Simulation summary

When As2Se3(010) [P21/c] grown on K2Pt(110) [Fm-3m] is calculated with r2SCAN+rVV10, the work of separation is 1.13 J/m², the shortest distance across is 2.30 Å and the interface dipole is 2.31 eV. We ran r2SCAN+rVV10 on monolayer BiOI on Cr(100) and found that its unrelaxed work of separation is 1.567 J/m², its spacing is 1.928 Å, its work function of the contact is 4.161 eV and its change of vacuum level on adding the sheet is -0.025 eV. We ran r2SCAN+rVV10 with HSE06 band edges on SrN2O6(100) [Pa-3] covered by RuAl2(101) [Fddd] and found that its valence offset (film less substrate) is 4.81 eV and its conduction offset (film less substrate) is -0.38 eV. We ran r2SCAN+rVV10 with HSE06 band edges on Mg3P2O8(011) [P21/c] covered by MgGeN2(010) [Pna21] and found that its valence offset (film less substrate) is 2.00 eV and its conduction offset (film less substrate) is -1.08 eV. When Te incorporated on Ge or Si sites at the boundary between the Si0.5Ge0.5 layer and the underlying Si(001) (impurity sheet density 1.69×10¹⁴ cm⁻²) is calculated with r²SCAN (remark: the alloy is an ordered stand-in), the energy relative to the main interface site (in place of Si, in the interior of Si0.5Ge0.5) is 0.09 eV and the energy relative to the main interface site (in place of Ge, in the interior of Si0.5Ge0.5) is 0.14 eV. When Pnma YScO3(100) on I-42d CuAlSe2(110) is calculated with r2SCAN+rVV10 with HSE06 band edges, the valence offset (film less substrate) is -2.66 eV and the conduction offset (film less substrate) is 1.34 eV. We ran r2SCAN+rVV10 on SrF2(111) [Fm-3m] grown on Co(0001) [P63/mmc] (remark: this method missed its lab check) and found that its static permittivity of the film's bulk crystal along the normal is 6.49 and its electronic permittivity of the film's bulk crystal along the normal is 2.18. When a TiN(100) contact to WSSe monolayer (Se side down) is calculated with r2SCAN+rVV10 with HSE06 band edges (remark: this method failed a lab check: a barrier's change between two contacts, against spectra), the electron barrier is 0.278 eV and the hole barrier is 1.652 eV. We ran r2SCAN+rVV10 with HSE06 band edges on AlInN2(100) [Pmc21] [wurtzite (11-20)] covered by SrZn2P2(10-11) [P-3m1] and found that its valence offset (film less substrate) is 1.38 eV and its conduction offset (film less substrate) is 0.31 eV. We ran r2SCAN+rVV10 with HSE06 band edges on VNi3(001) [I4/mmm] on WO3(001) [P4/nmm] (remark: this method failed a lab check: a barrier's change between two metals on one substrate) and found that its electron barrier is -0.48 eV and its hole barrier is 2.15 eV. We ran dielectric-dependent PBE0 on the GaN/amorphous Sc0.5Si0.5O1.5N0.17 interface (remark: a learned potential made the glass) and found that its calculated insulator gap is 6.576 eV. We ran r2SCAN with hybrid band edges on the GaN/amorphous BexMg1−xO (x = 0.9) interface (remark: a learned potential made the glass) and found that its hole barrier is 1.749 eV. When La(0001) [P63/mmc] grown on ZnGeAs2(101) [I-42d] is calculated with r2SCAN+rVV10 (remark: this method failed a lab check: work of separation), the work of separation is 2.17 J/m². When the WO3(001)/CuAu(101) interface is calculated with r2SCAN+rVV10 with HSE06 band edges, the electron barrier is 0.35 eV. When Cu(111) on TiC(001) (rock salt structure) is calculated with r2SCAN+rVV10, the work of separation is 2.50 J/m², the work of adhesion (at most twice the metal's surface energy) is 2.50 J/m², the contact angle is 69 degrees and the spacing is 2.07 Å. In the lab, Cu on TiC shows a work of adhesion of 0.723 J/m² (ceramic, 1373 K, liquid Cu, after 180 min, literature surface tension, sessile drop contact angle). We ran r2SCAN+rVV10 on TiGe2(010) [Fddd] grown on SrCuAs(0001) [P63/mmc] (remark: this method failed a lab check: work of separation) and found that its work of separation is 1.10 J/m².